Calculated properties

| Compound | Space group | System | Functional | Remark | Surface energy [J/m²] |
|---|---|---|---|---|---|
| KGdTe2 | R-3m | (11-20) surface, 8.9 Å film | r2SCAN | - | 0.5 |
| Sr$_2$Au$_2$Sb | Immm | (100) surface plane, 11.4 Å film | PET-OMat-S (machine-learned potential) | - | 0.6 |
| Ti$_3$Cu$_4$Si$_2$ | P$\bar{6}$2m | (10$\bar{1}$0) surface plane, 20.9 Å film | PET-MAD-S 1.6 (machine-learned potential) | - | 2.4 |
| Cd$_2$HgSSe$_2$ | P3m1 | (11$\bar{2}$0) surface plane, 10.6 Å film | r2SCAN | - | 0.3 |
| PbCd$_2$SeTe$_2$ | Cm | (010) surface plane, 6.8 Å film | PBEsol | - | 0.2 |
| Ni$_3$Cu$_2$Al | P$\bar{3}$m1 | (0001) surface plane, 18.5 Å film | PBEsol | - | 2.2 |
| CoPd$_2$ | Immm | (001) surface plane, 8.1 Å film | EAM (force field) | - | 1.9 |
| Mn$_2$Pd$_3$Au$_6$ | C2/m | (001) surface plane, 9.8 Å film | optPBE-vdW | doubtful: it includes the strain energy of another functional's geometry | 1.4 |
| Rh$_3$Ga | Pm$\bar{3}$m | (111) surface plane, 13.1 Å film | HSE06 | doubtful: it includes the strain energy of another functional's geometry | 1.7 |
| AgCu$_5$ | Cmmm | (010) surface plane, 21.9 Å film | EAM (force field) | - | 1.5 |
| ScIrAl2 | Cmcm | (001) surface, 10.5 Å film | r2SCAN+SOC | - | 1.7 |
| La$_2$SbO$_2$ | I4/mmm | (101) surface plane, 11.5 Å film | r2SCAN+SOC | doubtful: it includes the strain energy of another functional's geometry | 0.7 |
| Hf2CoGe2 | P4/mbm | (100) surface, 12.4 Å film | LDA | doubtful: it includes the strain energy of another functional's geometry | 2.1 |
| CaAgAsO$_4$ | I$\bar{4}$ | (100) surface plane, 13.9 Å film | PBEsol | - | 0.5 |
| Y$_2$SiSe | I4$_1$/amd | (110) surface plane, 8.1 Å film | r2SCAN+SOC | doubtful: it includes the strain energy of another functional's geometry | 1.4 |
| MgCu5 | C2/m | (100) surface, 7.8 Å film | PBEsol | - | 1.8 |
| InSn$_3$Bi | P2$_1$/m | (010) surface plane, 6.0 Å film | HSE06 | doubtful: it includes the strain energy of another functional's geometry | 0.4 |
| Sr2AsI | R-3m | (11-20) surface, 9.1 Å film | HSE06 | - | 0.6 |
| Ca2Rh | I4/mcm | (101) surface, 6.9 Å film | PET-OMat-S (machine-learned potential) | - | 0.6 |
| SrAu$_2$SiSe$_4$ | I222 | (010) surface plane, 15.4 Å film | PBEsol | - | 0.3 |
| CaCo2P2 | P4/nmm | (100) surface, 11.5 Å film | HISS | doubtful: it includes the strain energy of another functional's geometry | 1.2 |
| BeCd$_2$SeTe$_2$ | I$\bar{4}$m2 | (100) surface plane, 6.4 Å film | r2SCAN | - | 0.4 |
| MnNiSn | F-43m | (110) surface, 6.1 Å film | HSE06 | doubtful: it includes the strain energy of another functional's geometry | 1.2 |
| CoPdNi2 | P3m1 | (11-20) surface, 5.1 Å film | PBEsol | - | 2.3 |